the gas-phase reaction ZrF4(C2H4) → ZrF4 + C2H4 was studied in PBE0-D3(BJ), where its shortest Zr-C distance to the leaving ligand in the reactant equals 3.041 Å, its longest Zr-C distance to the leaving ligand in the reactant equals 3.044 Å, its total Wiberg-Mayer bond order to the leaving ligand equals 0.16, its Bader charge on the leaving ligand in the reactant equals 0.06 e and its electronic dissociation energy to unrelaxed fragments equals 47 kJ/mol.